Calculated properties

Crystal; Symmetry; Functional; Result
rhombohedral Lu6O7S2; R-3; r²SCAN; calculated band-gap energy 4.02 eV
triclinic TaSBr3; P-1; r2SCAN+rVV10; heat of formation -1.05 eV atom⁻¹
orthorhombic Mn2CuKS3; Fmmm; PBE; average volume per atom 22.1 A^3/atom
cubic PbF2; Fm-3m; r²SCAN; band gap temperature coefficient near 300 K at fixed lattice (r2SCAN phonons) -2.408 meV/K
trigonal Si3B18As8S; P321; r2SCAN+rVV10; average volume per atom 13.7 A^3/atom
hexagonal CrTiAs; P-62m; r2SCAN+rVV10; average volume per atom 14.8 A^3/atom
tetragonal TcMo2B2; P4/mbm; r²SCAN; "shear modulus 169 GPa; E 433 GPa"
MgAlSiN3; Cc; r²SCAN; "volumetric mass density 3.19 g/cm3; energy relative to the most stable decomposition products 0 meV per atom; cohesive energy (E_coh) 5.51 eV atom⁻¹"
hexagonal Be3Re2B; P6_3/mmc; r²SCAN; average volume per atom 9.3 A^3/atom
trigonal AlMgLaSi2; P3m1; r²SCAN; "volumetric mass density 3.53 g/cm3; energy relative to the most stable decomposition products 49 meV per atom; cohesive energy (E_coh) 4.17 eV atom⁻¹; total density of states (TDOS) at E_F 0.09 per eV per atom"
KLiTe; P4/nmm; r²SCAN; K_0 21 GPa
Y2WO6; P2/c; r2SCANh; calculated band-gap energy 4.65 eV